Crystal, Symmetry, Case, Functional, Result
NbMnNi2, No. 139, spins 120° spiral, DFT-r2SCAN, N(E) within ~0.4 eV of E_F 0.732 states/eV per atom; largest atomic spin magnetic moment 3.030 μB
Ba3ZrTiRuO9, No. 38, on the lattice of Sr3ZrTiRuO9, DFT-r2SCAN, N(E) within ~0.4 eV of E_F 0.284 states/eV per atom